Simulation summary

When SiGeN2 (Pmn21) is calculated with DFT-LDA (remark: doubtful: it includes the strain energy of another functional's geometry), the ΔE_mix vs. Pnnm SiN and Pnnm GeN is -18.56 meV/atom.